Q: What does DFT-r2SCAN give for a neutral vacant magnesium site in tetragonal Mg1 Sc2 Zn1 [P4/mmm, No. 123] (32-atom supercell)?
A: The average DOS within approximately ±0.4 eV of the Fermi level is 0.896 states/eV per atom.

Q: What does DFT (LDA) give for neutral nitrogen in an interstitial position in tetragonal Ag2 Ca1 Ga2 [P4/nmm, No. 129] (30-atom supercell)?
A: The average DOS within approximately ±0.4 eV of the Fermi level is 0.398 states/eV per atom.